| crystal | case | theory | remark | isotropic ⁸⁹Y hyperfine coupling a [MHz] | axial ⁸⁹Y hyperfine coupling b (A∥ = a + 2b) [MHz] |
|---|---|---|---|---|---|
| C-type Y2O3 | Ge on the Y site (Ge_Y), charge 0, spin 1/2, on the Y site with 6 O at a mean 2.28 Å, about C3 symmetry, nucleus: Y with 6 O at 2.24 to 2.35 Å, 3.79 Å from the atom with the most spin, mean of 3 alike | r²SCAN on HSE06 geometries | this charge is never the stable one; the isotropic part lacks core polarization | -5.95 | -0.67 |